{"compound": "La3GeSe2", "space_group": "Immm", "method": "r2SCAN+rVV10", "formation energy from the elements [eV per atom]": -1.93}
{"compound": "cubic LiSc3Sb4 (lithium scandium antimonide)", "space_group": "Pm-3m, no. 221", "method": "DFT (r2SCAN)", "formation energy from the elements [eV per atom]": -0.84}
{"compound": "Mn6WO12", "space_group": "R-3", "method": "DFT (r2SCAN)", "formation energy from the elements [eV per atom]": -2.08}
{"compound": "Ca3CdO", "space_group": "Pm-3m", "method": "DFT (PBEsol)", "formation energy from the elements [eV per atom]": -1.34}
{"compound": "rhombohedral TiZr6N6H2", "space_group": "R-3m, no. 166", "method": "DFT (r2SCAN)", "formation energy from the elements [eV per atom]": -1.66}
{"compound": "tetragonal Ba8NaSb7O24", "space_group": "I-4m2, no. 119", "method": "r2SCAN+rVV10", "formation energy from the elements [eV per atom]": -2.36}
{"compound": "tetragonal CdSiSb2", "space_group": "P-4m2, no. 115", "method": "r2SCAN+rVV10", "formation energy from the elements [eV per atom]": 0.12}
{"compound": "rhombohedral Co3Sn3Ge3IrTe6", "space_group": "R-3, no. 148", "method": "DFT (r2SCAN)", "formation energy from the elements [eV per atom]": -0.23}
{"compound": "monoclinic Ni5GeO8", "space_group": "C2/m, no. 12", "method": "r2SCAN+U", "formation energy from the elements [eV per atom]": -1.27}
{"compound": "orthorhombic AlSi4C4N", "space_group": "Pmc2_1, no. 26", "method": "r2SCAN+rVV10", "formation energy from the elements [eV per atom]": -0.58}
{"compound": "Ba3LaZr2Ti2N8", "space_group": "Pm", "method": "r2SCAN+rVV10", "formation energy from the elements [eV per atom]": -1.63}
{"compound": "cubic V-W-Tc compound VWTc2", "space_group": "Fm-3m, no. 225", "method": "DFT (r2SCAN)", "formation energy from the elements [eV per atom]": -0.23}
{"compound": "orthorhombic cadmium silicon diarsenide (CdSiAs2)", "space_group": "Pna2_1, no. 33", "expt.": "CdSiAs2 (I-42d): formation enthalpy -74.5 kJ/mol", "method": "HSEsol", "formation energy from the elements [eV per atom]": -0.19}
{"compound": "tetragonal Tl2In2Ga2Te9 (thallium indium gallium telluride)", "space_group": "P-4, no. 81", "method": "DFT (r2SCAN)", "formation energy from the elements [eV per atom]": -0.37}
{"compound": "triclinic Bi6ThO12 (bismuth thorium oxide)", "space_group": "P1, no. 1", "method": "r2SCANh", "formation energy from the elements [eV per atom]": -1.62}
{"compound": "cubic Mn-Ga-Al compound MnGa2Al2", "space_group": "Pn-3m, no. 224", "method": "DFT (r2SCAN)", "formation energy from the elements [eV per atom]": -0.09}